When NaCuCdTe2 (P-4m2) is calculated with PET-OMat-S (machine-learned potential), the E_f is -0.3 eV atom⁻¹.